Calculated properties

PhEt adsorbed on Ru(10-11), PhEt: ethylbenzene; rev-vdW-DF2 (remark: this method missed its lab check); adsorption energy (negative if bound): -2.81 eV; formation energy (against CH4(g) and H2(g)): 4.69 eV
amorphous InGaZnO4 of low density (5.24 g/cm³), O atom (of a hydroxyl; neighbours In at 2.27 Å (which has 5 O), In at 2.31 Å (6 O), In at 2.31 Å (5 O); H at 0.997 Å; 1.0 Å from the defect) at interstitial H (charge -1; as a hydroxyl; nearest metals In at 2.6 Å, In at 2.6 Å, Ga at 2.7 Å, Ga at 2.8 Å and In at 2.8 Å); LAK ΔSCF on r2SCAN geometries (remark: a learned potential made the glass; metals trap two of the electrons, and in HSE06 such forms are almost never as stable as charge +1; without the cell's charged background, about 0.2 eV higher per unit of positive charge); core-level O 1s binding-energy shift (relative to its element's mean in the defect-free film): 1.29 eV
an In dangling bond (backed by two P and one O) near the interface of Al2O3 on In-terminated InP(001), 0.4 Å into the InP from interface 1, the upper cation-terminated (001) face of InP against Al2O3; HSE06 (remark: one site in one model; includes a wider rearrangement of the stack; this method failed its lab check on Si and SiC; includes rebonding); vertical level above valence band of InP (charge 0 to +1): 0.51 eV; relaxation energy after the vertical transition (charge 0 to +1): 0.81 eV; mass-weighted displacement ΔQ between the charge states (+1/0): 15.9 amu^½ Å
Al2O3 on InGaZnO4 (both amorphous), In atom (bonded to 4 O at 2.02 to 2.14 Å; 3.1 Å from the defect's centre; 0.7 Å into the amorphous InGaZnO4 from the interface) at an O vacancy with added N (charge +3; spin moment 2 μB; 2.7 Å into the amorphous InGaZnO4 from the interface) in a stack; HSE06 ΔSCF (remark: atoms' shifts narrowly missed their lab check; one small model of the interface; the mean of any spin-split line; includes a wider rearrangement of the stack; atoms move off their sites); core-level In 3d binding-energy shift (relative to the same atom without the defect): 0.87 eV